1. HfZrO4 (space group Pc), Al on Zr's site next to Si on Hf's site, polar orthorhombic phase, Hf and Zr in alternate (001) planes, charge -1: DFT (r2SCAN) (remark: such values missed their lab check) initial-state O 1s binding-energy shift from the perfect crystal (one atom 1.4 Å from the defect's centre) -0.74 eV, initial-state O 1s binding-energy shift from the perfect crystal (one atom 1.6 Å from the defect's centre) -0.35 eV, initial-state O 1s binding-energy shift from the perfect crystal (one atom 2.2 Å from the defect's centre) 0.08 eV, initial-state O 1s binding-energy shift from the perfect crystal (one atom 2.4 Å from the defect's centre) -0.34 eV, initial-state O 1s binding-energy shift from the perfect crystal (one atom 2.5 Å from the defect's centre) 0.00 eV, initial-state O 1s binding-energy shift from the perfect crystal (one atom 2.6 Å from the defect's centre) -0.58 eV
2. amorphous MoO3 with 4.1 OH per nm² (a model of molybdenum's native oxide), reaction Ru(tmm)(CO)3 → Ru(tmm)(CO)2* + CO (Ru(tmm)(CO)3 = tricarbonyl(trimethylenemethane)ruthenium) at a full inhibitor layer of 3-hexyne (bound by hexyne + H* → C6H11*; 2.7 per nm²), 1.46 nm² cell, gas at 10 Pa: transition-state theory on optB88-vdW//r2SCAN+rVV10 (remark: not checked against measurements; one patch of a glass that a learned potential made; with estimated vibrations) Arrhenius activation energy of desorption of the gaseous product (250 °C) 0.16 eV, log10 of the rate constant of desorption of the gaseous product in s⁻¹ (250 °C) 12.4
3. Mo₅Si₃ (space group #140), Si self-interstitial, Si-Si dumbbell on the Si site, approximately along ⟨001⟩: RPBE + dilute-defect thermodynamics (remark: not checked against measurements) effective (Arrhenius) formation energy at 300 °C (stoichiometric crystal) 4.69 eV, effective (Arrhenius) formation energy at 300 °C (0.2 at.% excess Mo) 5.32 eV, effective (Arrhenius) formation energy at 300 °C (0.2 at.% excess Si) 3.70 eV
4. dissociative electron attachment to gas-phase (ZnBr₂)2 yielding ZnBr₂⁻ and ZnBr₂: ωB97M-V//ωB97X-D3(BJ) (remark: not checked against measurements) thermochemical threshold energy at 0 K -0.34 eV
5. polar o-HfO₂ with 3.12% of the cations replaced by Ca and 1.56% of the O sites left vacant as compensation, (111) layer strained biaxially by +1%, random alloy modelled by a single Hf₃₁CaO₆₃ SQS, no domain walls, long axis as 1 and polarization direction as 3, fluorite taken as the nonpolar reference: r2SCAN+rVV10 (remark: not checked against measurements) elastic constant C44 90 GPa, elastic constant C55 83 GPa, elastic constant C66 120 GPa
6. substrate-free ZrO₂ film 8 cation layers thick, cut parallel to the (011) plane of the monoclinic P21/c crystal, adsorbate density 2 H₂O/38 Å² on each face: one-shot HSE06 on r2SCAN+rVV10 orbitals and geometries (remark: not checked against measurements; sensitive to the arrangement of H; the k-mesh can miss a band edge) electron affinity (from the bulk band edge, mean of both faces) 2.15 eV
7. Sc-doped wurtzite AlN with Sc on 41.7% of cation sites, confined to alternate (0001) planes, variable-cell relaxation to zero stress, Al₂₈Sc₂₀N₄₈ supercell: DFT (PBEsol) (remark: the same calculation in r2SCAN+rVV10 missed its lab check) optical permittivity perpendicular to c 5.70, optical permittivity along c 5.78
8. ligand dissociation step *Al(N(CH₃)₂)3 → *Al(N(CH₃)₂)2 + *N(CH₃)₂ over the Al–Ni-terminated NiAl (110) facet: RPBE//rev-vdW-DF2 activation barrier from the adsorbed reactant 0.64 eV, energy of the transition state relative to the gas-phase reactant -0.11 eV
9. Zn and Si co-doped wurtzite AlN (25% and 25% of cation sites, respectively), zero stress, single Al₂₄Zn₁₂Si₁₂N₄₈ SQS, homogeneous polarization switching via the nonpolar h-BN-like phase: DFT (PBEsol) (remark: the same calculation in r2SCAN+rVV10 missed its lab check; real films switch at far lower fields) intrinsic coercive field from the path's steepest slope (forward) 41.2 MV/cm, intrinsic coercive field from the path's steepest slope (backward) 39.4 MV/cm
10. dried a-SiO₂ with strained, exposed Si atoms and 1.4 free OH groups per nm², C atom (bonded to H and 2 N; C-N 1.31 to 1.37 Å) of intact adsorbed 1,2,4-triazole, θ = 0.69 nm⁻²: PBEsol ΔSCF on r2SCAN+rVV10 geometries (remark: not checked against measurements; one small patch, and a learned potential made the glass; the surface is metastable, as it has a lower form) core-level C 1s binding-energy shift (relative to C bonded to H and 2 N in gaseous triazole, 1.32 and 1.36 Å from its heavy neighbours) 1.54 eV
11. low-density amorphous structure of InGaZnO₄ at 4.75 grams per cubic centimetre, O atom (neighbours Ga at 1.82 Å (which has 4 O), Zn at 1.86 Å (3 O), Zn at 1.88 Å (3 O); 3.32 Å from the defect) at an O vacancy (charge 0; the missing O was bonded to 1 In, 1 Ga and 1 Zn; nearest metals In at 1.7 Å, Ga at 1.7 Å, Zn at 2.4 Å, Ga at 3.0 Å and Zn at 3.7 Å): HSE06 ΔSCF on r2SCAN geometries (remark: not checked against measurements; a learned potential made the glass) core-level O 1s binding-energy shift (relative to its element's mean in the defect-free film) 0.27 eV
12. Te-for-S substitution in a freestanding 1T-phase PtS₂ monolayer: hybrid DFT (HSE06) (remark: a hybrid suits the metal reservoir poorly; a lower bound, as the guest's own compounds aren't counted; not checked against measurements) formation energy when neutral (Pt-rich, with Te from solid Te) -0.48 eV, formation energy when neutral (S-rich, with Te from solid Te) 0.24 eV
13. amorphous indium gallium zinc oxide with an atomic ratio of In:Ga:Zn = 4:1:1, O atom (bonded to 2 In and 2 Zn; 2.77 Å from the defect) at interstitial H (charge -1; as H on metal; nearest metals In at 1.9 Å, In at 2.2 Å, In at 2.5 Å, In at 2.6 Å and Zn at 3.2 Å): DFT (r2SCAN) (remark: not checked against measurements; a learned potential made the glass; usually not the lowest form at this charge; includes a lasting rearrangement of the glass; without the cell's charged background, about 0.2 eV higher per unit of positive charge; with the core hole its sign may differ) initial-state O 1s binding-energy shift (relative to its element's mean in the defect-free film) -0.29 eV, initial-state O 1s binding-energy shift (relative to the same atom without the defect) 0.15 eV
14. bare Co(0001) surface, surface Co atom (bonded to H and 9 Co; level with the adsorbate-free surface's top heavy atom; one of 2 alike) beside the adsorbed product of the step EtSH → SEt* + H* (EtSH dissociates at a bond to H), θ = 1.19 nm⁻²: RPBE ΔSCF on r2SCAN+rVV10 geometries (remark: its lab check passed, but had no case like this; its calibration, in a metal, may not carry over; the product may have lower forms; about the mean of a spin-split line) core-level Co 2p3/2 binding energy (from the Fermi level, calibrated to one measured line) 778.19 eV
15. monolayer BN on a polar monolayer of α-In2Se3-type Al2Se3, √7×√7 on √3×√3 cells, rotated by 11°, the polar layer strained to fit, as the polar layer's dipole switches from away from BN to toward it: HSE06 on r2SCAN+rVV10 geometries (remark: not checked against measurements) change in the valence band offset (BN's edge minus the polar layer's) -1.892 eV, change in the mean electrostatic potential at BN's atoms relative to the polar layer's 1.878 V
16. the gas-phase reaction Ni(CH2CHCH2)2 → Ni(CH2CHCH2) + CH2CHCH2: r2SCAN-D4//PBE0-D3(BJ) (remark: not checked against measurements) reaction enthalpy at 298 K 353.6 kJ/mol
17. bulk α-PbO2-type (Pbcn) TiO2: r2SCAN on r2SCAN+rVV10 geometries (remark: not checked against measurements; these methods wrongly put other TiO2 phases below rutile) energy relative to the bulk rutile (P42/mnm) phase -19.5 meV per cation
18. an extra Au atom in amorphous As2Se3, charge -1, mean over cells' lowest sites: DFT (r2SCAN) (remark: a learned potential made the glass; the guest binds to a flaw of the glass in some cells) Bader charge of Au -0.01 e, net spin moment 0 μB
19. CH₃CC adsorbate on Ni(111): rev-vdW-DF2 (remark: this method missed its lab check) formation energy (against CH4(g) and H2(g)) 2.93 eV
20. Ta₃B₄ (space group #71): rev-vdW-DF2 (remark: not checked against measurements) harmonic enthalpy of formation at 298 K -0.782 eV/atom
21. gaseous Zr(NH2), name: amidozirconium: ωB97M-V//ωB97X-D3(BJ) (remark: a ground state's spin is unsure) electronic energy of the quartet relative to the doublet 0.29 eV
22. amorphous indium gallium zinc oxide with an atomic ratio of In:Ga:Zn = 3:2:1, Ga atom (bonded to 4 O; 3.83 Å from the defect) at an O vacancy holding two H (charge 0; as two H on metals; the missing O was bonded to 2 In and 1 Zn; nearest metals In at 2.0 Å, Zn at 2.3 Å, In at 2.4 Å, Ga at 2.8 Å and Ga at 3.4 Å): LAK on r2SCAN geometries (remark: such values missed their lab check; a learned potential made the glass) quadrupole coupling C_Q of ⁷¹Ga 28.6 MHz
23. the reaction MoO2Br2* → MoOBr2* + O* on Si-terminated hexagonal MoSi2(10-11): harmonic transition-state theory on RPBE//rev-vdW-DF2 log10 of the forward rate constant in s⁻¹ (200 °C) 6.1, log10 of the forward rate constant in s⁻¹ (300 °C) 7.4, log10 of the forward rate constant in s⁻¹ (400 °C) 8.2, log10 of the backward rate constant in s⁻¹ (300 °C, per site at unit coverages) 2.5, log10 of the reaction probability per collision from the gas (300 °C) 0.0
24. Si (space group #227), Sb dopant on the Si lattice site at the Shockley partial with 30° between its line and Burgers vector, Burgers vector 1/6⟨112⟩, line along ⟨110⟩, glide plane (111), core structure: glide set, with its core atoms paired along the line, one defect per 15.4 Å of line: HSE06 on r2SCAN geometries (remark: the same calculation in r2SCAN missed its lab check) binding energy to the dislocation (positive if they attract, Fermi level 0.16 eV above the valence band) 0.20 eV, binding energy to the dislocation (positive if they attract, Fermi level 1.11 eV above the valence band) 0.20 eV
25. dissociation of an isolated GaCl(NH₃) molecule into Ga(NH₃) and Cl⁻ upon capture of a free electron: PBE0-D3(BJ)//ωB97X-D3(BJ) (remark: not checked against measurements) thermochemical threshold energy at 0 K 1.22 eV
26. Hg₁₉Cs₅ (space group #87), r2SCAN-relaxed structure: DFT (r2SCAN) mean Fermi velocity 4.62 ×10⁵ m/s
27. the Σ19 (532)[-111] symmetric tilt grain boundary in bcc Nb: DFT (r2SCAN) (remark: not checked against measurements; may depend on the cell's size) work of separation to the crystal's plain, relaxed faces 4.14 J/m²
28. 6-atom Cu cluster on the Mo(110) surface, lowest-energy geometry found, no chemical reaction with the support: r2SCAN+rVV10 (remark: this method missed its lab check) binding energy per atom against isolated adatoms (positive if bound) 0.33 eV, energy to detach one atom as an isolated adatom 0.48 eV, energy per atom relative to the bulk metal 0.05 eV, binding energy per atom against free atoms (positive if bound) 4.08 eV, energy to split into adsorbed clusters of 4 and 2 atoms 0.62 eV, energy to split into adsorbed clusters of 3 and 3 atoms 0.75 eV
29. Al₇ScN₈ (space group #8), Si interstitial, chemically ordered alloy: DFT (r2SCAN) (remark: this charge state isn't settled) Bader charge of the Si atom (defect charge +2) 1.60 e, Bader charge of the Si atom (defect charge -1) -0.60 e, Bader charge of the Si atom (defect charge -2) -1.17 e
30. ZB InP, complex formed by P-site N and a P vacancy, charge +3, Cs symmetry, local vibrational mode: the 3rd highest of 3: DFT (r2SCAN) share of the mode's kinetic energy (on the defect's N) 0.91, angle of the motion from a ⟨111⟩ direction (for the defect's N) 4 degrees
31. the gas-phase abstraction CuI + H → Cu + HI: ωB97X-D3(BJ) H-I distance (new bond in the second product) 1.61 Å, H-I Mayer bond order (new bond in the second product) 0.99
32. amorphous indium gallium zinc oxide with an atomic ratio of In:Ga:Zn = 2:1:1, O atom (bonded to 2 In and 1 Ga; 2.55 Å from the defect) at an O vacancy holding one H (charge -1; as H on metal; the missing O was bonded to 2 In and 1 Ga; nearest metals Ga at 1.5 Å, In at 1.7 Å, In at 2.3 Å, Ga at 3.8 Å and In at 3.9 Å): LAK on r2SCAN geometries (remark: such values missed their lab check; a learned potential made the glass; metals trap two of the electrons, and in HSE06 such forms are almost never as stable as charge +1) quadrupole coupling C_Q of ¹⁷O 5.23 MHz